DFT results

Cs2HgSn3S8 [P212121, #19] by r2SCANh -> calculated least direct gap 2.82 eV; vs experiment: band gap 2.72 eV (orthorhombic)